Task: estimate the ωB97X-D3(BJ) result for gaseous CoEt(CO)4⁻ (doublet, rearranged, anion of: tetracarbonyl(ethyl)cobalt).
Answer: shortest Co–C interatomic distance 1.765 angstrom

Task: estimate the ωB97X-D3(BJ) result for gaseous CoCp(CO)(CNMe)⁻ (doublet, anion of: carbonyl(cyclopentadienyl)(methyl isocyanide)cobalt).
Answer: distance from the Co centre to the nearest ligand C atom 1.800 angstrom, maximum Co–C distance (central atom to ligand) 2.384 angstrom, angle between two Co–C bonds 100 degrees, minimum C–Co–Cp angle 129 degrees and largest C–Co–cyclopentadienyl angle 131 degrees